With Stillinger-Weber (force field), we obtain for Cd2Hg2ZnS5 (No. 8) (remark: without LO-TO splitting) a highest zone-center phonon of 426 cm-1. Calculations on Ti3Nb2C2N3 (No. 139) with PET-OMAD-S (machine-learned potential) (remark: without LO-TO splitting) yield a highest zone-center phonon of 678 cm-1. With PBEsol, we obtain for Fe5PtPd4 (No. 123) (remark: without LO-TO splitting) a highest zone-center phonon of 262 cm-1. Calculations on YSO (No. 64) with MACE-MPA-0 (machine-learned potential) (remark: without LO-TO splitting) yield a highest zone-center phonon of 513 cm-1. With PBEsol, we obtain for MgPd6Zn5 (No. 65) (remark: without LO-TO splitting) a highest zone-center phonon of 300 cm-1. With PET-MAD-S 1.6 (machine-learned potential), we obtain for Pb3CdS4 (No. 44) (remark: without LO-TO splitting) a highest zone-center phonon of 259 cm-1. With PET-MAD-S 1.6 (machine-learned potential), we obtain for Pt2Pd4In (No. 12) (remark: without LO-TO splitting) a highest zone-center phonon of 196 cm-1. Calculations on PtAuSn4 (No. 123) with PET-MAD-S 1.6 (machine-learned potential) (remark: without LO-TO splitting) yield a highest zone-center phonon of 149 cm-1.